When GdLaPd4 (space group F-43m) is calculated with DFT (PBEsol) (remark: doubtful), the density of states within about 0.2 eV of the Fermi energy is 0.459 states/eV per atom and the degree of spin polarisation around EF is -28.60 %.

We ran DFT (PBE) on Co3Mo5Pt2 (space group P4/mmm) and found that its density of states within about 0.2 eV of the Fermi energy is 0.693 states/eV per atom.

When Co2Si2Y (space group I4/mmm) is calculated with BLYP, the density of states within about 0.2 eV of the Fermi energy is 0.566 states/eV per atom.

We ran DFT (PBE) on CoNi2Si6 (space group Immm) (-0.8% biaxial strain in the (001) plane) and found that its density of states within about 0.2 eV of the Fermi energy is 0.134 states/eV per atom.

When Al3Cu (space group I4/mmm) is calculated with SCAN, the density of states within about 0.2 eV of the Fermi energy is 0.332 states/eV per atom and the ⟨vF⟩ is 13.01 10⁵ m/s.

We ran optB88-vdW on MoN2V (space group P-6m2) and found that its density of states within about 0.2 eV of the Fermi energy is 0.524 states/eV per atom.

When CoFeLi2O4 (space group P2/m) is calculated with DFT (LDA), the density of states within about 0.2 eV of the Fermi energy is 0.544 states/eV per atom, the degree of spin polarisation around EF is -99.70 % and the maximum site-projected spin moment is 0.945 Bohr magnetons.

When HfTiGeSi3 (space group C2) (+3% shear strain between [001] and [010]) is calculated with rev-vdW-DF2, the density of states within about 0.2 eV of the Fermi energy is 0.344 states/eV per atom, the strain energy is 3.171 meV per atom and the σ_shear is 2.160 GPa.

When AgGa2Hf (space group P4/mmm) (+3% biaxial strain in the (001) plane, other dimensions held) is calculated with DFT (PBE), the density of states within about 0.2 eV of the Fermi energy is 0.361 states/eV per atom, the ⟨vF⟩ is 6.641 10⁵ m/s, the strain energy is 20.79 meV per atom and the ⟨σ∥⟩ (tension positive) is 5.996 GPa.

When N2TaZr (space group P-3m1) is calculated with DFT (PBEsol), the density of states within about 0.2 eV of the Fermi energy is 0.406 states/eV per atom and the ⟨vF⟩ is 4.956 10⁵ m/s.

We ran DFT (PBE) on CGe3 (space group P3m1) and found that its density of states within about 0.2 eV of the Fermi energy is 0.169 states/eV per atom.

When PtSn4 (space group Ccce) (+3% uniaxial strain along [001]) is calculated with DFT (r2SCAN), the density of states within about 0.2 eV of the Fermi energy is 0.280 states/eV per atom.